First-principles data

When Mg12Zn2AlGa [P4/mmm] is calculated with DFT (PBEsol), the density of states within about 0.4 eV of the Fermi energy is 0.385 states/eV per atom and the energy of mixing ΔE_mix (reference states: Mg6ZnAl and Mg6ZnGa, both in space group Cmmm) is -0.131 meV/atom. When the (010) surface of RuCoNi [Pmm2] (5.3 Å film) is calculated with DFT (r2SCAN), the total magnetic moment per atom is 1.16 Bohr magnetons per atom. We ran DFT (r2SCAN) on SrMgAg2In2 [P-3m1] and found that its unit-cell edge length a is 4.758 Å, its unit-cell edge length c is 7.614 Å, its calculated density is 6.200 g/cc, its mean nearest-neighbor separation is 2.936 Å and its separation of the closest pair of atoms is 2.762 Å. When a neutral In vacancy in Sr5Ag2In [Fmmm] (32-atom cell) is calculated with HISS, the density of states within about 0.4 eV of the Fermi energy is 0.627 states/eV per atom. When GdPd2Si (001) [Pnma] (8.3 Å thick) is calculated with DFT (PBEsol), the mean nearest-neighbor separation is 2.548 Å, the film thickness (nucleus to nucleus) is 6.807 Å and the separation of the closest pair of atoms is 2.364 Å. When a neutral Zn vacancy (4-fold site) in La2Cu4Zn3Ga [P-4m2] (30-atom cell, from the pure elements) is calculated with DFT (PBEsol), the E_form is 1.12 eV. We ran DFT (r2SCAN) on neutral As on the Cu site (As(Cu)) in Hf2CuAs4 [P-4m2] (28-atom host supercell, chemical potentials taken from the elemental phases) (remark: doubtful) and found that its E_form is 2.72 eV. When Sn substituting for Nb (site 2 of 2) in Nb2MoO8 [P1] (1 in 6) is calculated with DFT (PBEsol), the ΔE_sub is 5.84 eV.